Simulation summary

At the r2SCAN+rVV10 level, one NO molecule in porous OSG (SiCOH) with CH3/Si = 2/3 (Si27C18O45H54 cell) (bottleneck geometry for a single cell: centre to nearest atom of the empty glass 3.03 Å, shortest guest–glass separation O···H 2.99 Å) (remark: the glass is a bond-switching model; the search can miss sites where the gas takes an electron or reacts; a lower path may be missing; the top is approximate, as no saddle converged) shows a jump length across the barrier of 3.7 Å, a maximum host-atom displacement between the endpoints of the migration step of 0.2 Å, an ETS − E(shallower site) for that single hop at coarser settings of 0.01 eV and a ΔE‡ for that one hop from the deeper to the shallower site (coarser settings) of 0.02 eV.
At the r2SCAN+rVV10 level, one N2 molecule in a-GeS2 (bottleneck geometry for a single cell: centre to nearest atom of the empty glass 2.45 Å, shortest guest–glass separation N···S 3.10 Å) (remark: a learned potential made the glass; the top is approximate, as no saddle converged) shows a jump length across the barrier of 6.3 Å, a maximum host-atom displacement between the endpoints of the migration step of 0.4 Å, an ETS − E(shallower site) for that single hop at coarser settings of 0.45 eV and a ΔE‡ for that one hop from the deeper to the shallower site (coarser settings) of 0.59 eV.
According to r2SCAN+rVV10, one Kr atom in a-GeSe2 (bottleneck geometry for a single cell: centre to nearest atom of the empty glass 2.55 Å, shortest guest–glass separation Kr···Se 3.06 Å) (remark: a learned potential made the glass) has a jump length across the barrier of 5.5 Å, a maximum host-atom displacement between the endpoints of the migration step of 1.1 Å, an ETS − E(shallower site) for that single hop at coarser settings of 0.45 eV and a ΔE‡ for that one hop from the deeper to the shallower site (coarser settings) of 1.21 eV.
At the r2SCAN+rVV10 level, one N2 molecule in a-HfAl2O5 (at one cell's bottleneck, in a ring of 4 Al, 1 Hf and 5 O atoms, centred 1.92 Å from the nearest atom of the undisturbed glass, closest contact N to Hf 2.29 Å) (remark: a learned potential made the glass; for the intact gas, which may also react with the glass) shows a jump length across the barrier of 5.1 Å, a maximum host-atom displacement between the endpoints of the migration step of 1.1 Å, an ETS − E(shallower site) for that single hop at coarser settings of 1.04 eV and a ΔE‡ for that one hop from the deeper to the shallower site (coarser settings) of 1.59 eV.
At the r2SCAN+rVV10 level, one NO molecule in ordinary-density a-SiO2 constructed with a bond-switching algorithm (at one cell's bottleneck, in a ring of 7 Si and 7 O atoms, centred 2.3 Å from the nearest atom of the undisturbed glass, closest contact N to O 2.52 Å) (remark: the glass is a bond-switching model; the search can miss sites where the gas takes an electron or reacts) shows a jump length across the barrier of 3.9 Å, a maximum host-atom displacement between the endpoints of the migration step of 0.3 Å, an ETS − E(shallower site) for that single hop at coarser settings of 0.02 eV and a ΔE‡ for that one hop from the deeper to the shallower site (coarser settings) of 1.00 eV.
At the r2SCAN+rVV10 level, one triplet O2 molecule in a-ZrSiO4 (at one cell's bottleneck, in a ring of 2 Zr, 4 Si and 6 O atoms, centred 1.7 Å from the nearest atom of the undisturbed glass, closest contact O to O 2.41 Å) (remark: a learned potential made the glass; the search can miss sites where the gas takes an electron or reacts) shows a jump length across the barrier of 5.2 Å, a maximum host-atom displacement between the endpoints of the migration step of 1.0 Å, an ETS − E(shallower site) for that single hop at coarser settings of 0.66 eV and a ΔE‡ for that one hop from the deeper to the shallower site (coarser settings) of 1.82 eV.
At the r2SCAN+rVV10 level, one Kr atom in a-MgSiO3 (at one cell's bottleneck, in a ring of 3 Mg, 2 Si and 5 O atoms, centred 1.49 Å from the nearest atom of the undisturbed glass, closest contact Kr to O 2.55 Å) (remark: a learned potential made the glass; bonds of the glass change; one of the path's saddles is unconfirmed, so the barrier may be too low; a lower path may be missing) shows a jump length across the barrier of 4.0 Å, a maximum host-atom displacement between the endpoints of the migration step of 0.6 Å, an ETS − E(shallower site) for that single hop at coarser settings of 0.94 eV and a ΔE‡ for that one hop from the deeper to the shallower site (coarser settings) of 2.27 eV.